Calculated properties

HfVBr6 (space group P-31m), spins parallel by r2SCANh → computed band gap Eg 2.0 eV
CaMnAlIn₂ (space group P4/mmm, no. 123) by GGA-PBEsol (remark: not the ground state; doubtful) → computed band gap Eg 0.0 eV